First-principles data

PBEsol gives NiAg3 [P4/nmm] a formation enthalpy of 0.08 eV/atom.
PBEsol gives WZ AlAs (-1% uniaxial strain along [0001]) (remark: doubtful) an electron band mass of 0.31 m_e. Measurements on unstrained AlAs (F-43m) find an electron mass of 0.71 m_e (low temperature).
MACE-MPA-0 (machine-learned potential) predicts that Sc2InP [R-3m, no. 166] has a C44 of 47.82 GPa, an isotropic Poisson ratio (VRH) of 0.244, a speed of sound (longitudinal, polycrystalline) of 5.279 km/s, a polycrystalline transverse sound velocity of 3.071 km/s and a θD^el of 361.2 K.
PBEsol gives Fe5GaIn2 [P4/mmm, no. 123] a calculated bandgap of 0.00 eV.
SevenNet-0 (machine-learned potential) predicts that YbNi2Ge2 [I4/mmm, no. 139] (-1.5% uniaxial strain along [001]) has a V/N of 16.2 Å^3/atom.
evGW0@r2SCAN predicts that HfAl2F8 [C2/m, no. 12] has a calculated direct band gap of 6.803 eV.
PBEsol predicts that PuO2 [I4_1/amd, no. 141] has a maximum local spin moment of 4.204 μB.
r2SCAN+rVV10 gives Pb4MnSe2Te3 [I4mm, no. 107] (+1.2% biaxial strain in the (001) plane) (remark: not the ground state) a V/N of 31.1 Å^3/atom.
r²SCAN gives C4H7I2NTe2 [Cc, no. 9] a directionally averaged hole effective mass (harmonic mean) of 2.993 m_e.
LDA gives Mn5CoNi [R3m, no. 160] (-2% biaxial strain in the (0001) plane) a DOS within ~0.2 eV of EF of 1.401 states/eV per atom.
r2SCAN+rVV10 predicts that CS2 [P4_2/mnm, no. 136] (at 2 GPa) has an electron band mass of 0.86 m_e.
PET-OMat-S (machine-learned potential) gives PdCu2Zn2 [R-3m, no. 166] a C44 of 32.03 GPa, an isotropic Poisson ratio (VRH) of 0.385, a speed of sound (longitudinal, polycrystalline) of 4.296 km/s, a polycrystalline transverse sound velocity of 1.857 km/s and a θD^el of 262.7 K.